Calculated properties

| crystal | space group | case | functional | remark | defect formation enthalpy ΔHf [eV] |
|---|---|---|---|---|---|
| orthorhombic Cd₂SnO₄ | - | neutral vacancy on the cadmium sublattice (VCd), 28-atom supercell, referenced to the pure elements | SevenNet-l3i5+D3(BJ) (machine-learned potential) | - | 4.36 |
| trigonal In₂GaP₃ | P3m1, trigonal | neutral antisite gallium on the phosphorus sublattice (GaP) (next to 1 Ga and 3 In), 24-atom supercell, referenced to the pure elements | PBEsol | doubtful | 1.87 |
| NiSb2 | Pnnm | neutral Sb vacancy, 24-atom cell, Ni-rich | SevenNet-0 (machine-learned potential) | - | 1.02 |
| HfZrSe2Te2 | P2/m | neutral Hf vacancy, 24-atom cell, from the pure elements | optB88-vdW | doubtful: it includes the strain energy of another functional's geometry | 4.91 |
| triclinic Al₂AsSb | P1, triclinic | neutral antisite arsenic on the antimony sublattice (AsSb) (site 3 of 3), 24-atom supercell, referenced to the pure elements | PBEsol | - | -0.68 |
| LiC6 | P6/mmm | neutral Li vacancy, under -3% of biaxial strain in the (0001) plane, 42-atom cell, C-rich | PET-MAD-S 1.6 (machine-learned potential) | - | -0.47 |
| LaIr3Ge2 | P6/mmm | neutral Ge vacancy, 36-atom cell, from the pure elements | r²SCAN | - | 2.22 |
| trigonal Hf₂SeTe₃ | P3m1, trigonal | neutral vacancy on the hafnium sublattice (VHf) (next to 3 Se and 3 Te), 24-atom supercell, referenced to the pure elements | SevenNet-0 (machine-learned potential) | doubtful: it includes the strain energy of another functional's geometry | 3.62 |
| hexagonal BP | P6₃/mmc, hexagonal | neutral vacancy on the boron sublattice (VB), supercell of 48 atoms, under phosphorus-rich conditions | MACE-MPA-0 (machine-learned potential) | doubtful: it includes the strain energy of another functional's geometry | 2.19 |
| hexagonal ScCd₃ | P6₃/mmc, hexagonal | neutral vacancy on the cadmium sublattice (VCd), supercell of 24 atoms, under cadmium-rich conditions | PBEsol | - | 1.33 |
| orthorhombic GaAs | Cmc2₁, orthorhombic | neutral vacancy on the arsenic sublattice (VAs), +1% biaxial (101̄0) strain, 32-atom supercell, As-rich conditions | r²SCAN | doubtful: it includes the strain energy of another functional's geometry | 3.67 |
| tetragonal Al₅Sb₄Bi | I4̄m2, tetragonal | neutral bismuth self-interstitial (Biᵢ), 50-atom supercell, referenced to the pure elements | vdW-DF-C09 | doubtful: it includes the strain energy of another functional's geometry | 2.94 |
| rhombohedral Ru₄Ge₃Si | R3, rhombohedral | neutral vacancy on the silicon sublattice (VSi), 32-atom supercell, referenced to the pure elements | PET-OMAD-S (machine-learned potential) | - | 3.23 |
| Zr3O | P6322 | neutral C interstitial, 24-atom cell, O-rich | MACE-MPA-0 (machine-learned potential) | - | -1.66 |
| trigonal In₂Ga₂S₃Se | P3m1, trigonal | neutral sulfur self-interstitial (Sᵢ), 32-atom supercell, referenced to the pure elements | PBEsol+D3(BJ) | doubtful: it includes the strain energy of another functional's geometry | 0.92 |
| Hf2ZrTiO8 | P-42m | neutral O vacancy (4-fold site), 24-atom cell, from the pure elements | SevenNet-l3i5+D3(BJ) (machine-learned potential) | - | 6.04 |
| orthorhombic TlGeI₃ | Cmcm, orthorhombic | neutral antisite germanium on the iodine sublattice (GeI) (site 2 of 2), 30-atom supercell, referenced to the pure elements | r2SCAN+rVV10 | doubtful: it includes the strain energy of another functional's geometry | 3.34 |
| tetragonal ZrMo₂ | I4₁/amd, tetragonal | neutral vacancy on the molybdenum sublattice (VMo), -0.8% biaxial (001) strain, 24-atom supercell, Mo-rich conditions | r²SCAN | - | 3.39 |
| orthorhombic Pd₂Au | Immm, orthorhombic | neutral antisite palladium on the gold sublattice (PdAu), supercell of 27 atoms, under gold-rich conditions | r²SCAN | doubtful: it includes the strain energy of another functional's geometry | 0.23 |
| tetragonal HfGeSi₄N₈ | I4̄, tetragonal | neutral lithium interstitial defect (Liᵢ), 28-atom supercell, referenced to the pure elements | SevenNet-0+D3(BJ) (machine-learned potential) | - | 0.60 |
| B2 CoAl | Pm-3m | neutral Al-on-Co antisite, 32-atom cell, Al-rich | SevenNet-0 (machine-learned potential) | - | -0.03 |
| LiCuZr4S8 | I-4m2 | neutral S vacancy (next to 1 Li and 3 Zr), 28-atom cell, from the pure elements | PET-MAD-S 1.6 (machine-learned potential) | - | 4.20 |
| rock-salt ScN | Fm-3m | neutral N vacancy, 32-atom cell, Sc-rich | PBE | - | -0.53 |
| rhombohedral AgInTe₂ | R3m, rhombohedral | neutral vacancy on the tellurium sublattice (VTe) (next to 3 Ag and 1 In), 28-atom supercell, referenced to the pure elements | PET-OMAD-S (machine-learned potential) | - | 1.07 |
| rhombohedral LuIn₂GaO₆ | R3, rhombohedral | neutral lutetium self-interstitial (Luᵢ), 40-atom supercell, referenced to the pure elements | RPBE | doubtful: it includes the strain energy of another functional's geometry | 2.02 |
| In2GaAlAs4 | Pmm2 | neutral As-on-In antisite, 32-atom cell, from the pure elements | PET-OMat-S (machine-learned potential) | - | 1.45 |
| TiTaSi4 | F222 | neutral Si-on-Ta antisite, 48-atom cell, from the pure elements | vdW-DF-C09 | doubtful: it includes the strain energy of another functional's geometry | 4.42 |
| Sr2CuO3 | Immm | neutral Sr-on-Cu antisite, 30-atom cell, from the pure elements | PBE | - | -1.02 |
| monoclinic HfZrTi₂O₈ | Pm, monoclinic | neutral vacancy on the oxygen sublattice (VO) (site 5 of 8), 24-atom supercell, referenced to the pure elements | PBE | - | 5.14 |
| B1 HfN | - | neutral oxygen interstitial defect (Oᵢ), supercell of 32 atoms, under nitrogen-rich conditions | PBEsol | doubtful: it includes the strain energy of another functional's geometry | -0.69 |
| α-NaAlO₂ | - | neutral vacancy on the oxygen sublattice (VO), 28-atom supercell, +1.2% in-plane biaxial strain, (0001)-oriented in the ordered crystal's frame, pure-element reservoirs | LAK | doubtful: it includes the strain energy of another functional's geometry | 7.33 |
| tetragonal InGaN₂ | P4̄m2, tetragonal | neutral vacancy on the indium sublattice (VIn), 32-atom supercell, referenced to the pure elements | PBE | - | 5.44 |